DFT results

Q: What does AM05 give for CsK2Br3 in P-3m1?
A: The calculated largest eigenvalue gap in the neighborhood of the Fermi level is 4.387 eV and the calculated HOMO-LUMO energy gap ΔEHL is 4.387 eV.

Task: estimate the LAK result for Ga2Al2As3Sb in Cmm2.
Answer: calculated largest eigenvalue gap in the neighborhood of the Fermi level 1.191 eV and calculated HOMO-LUMO energy gap ΔEHL 1.191 eV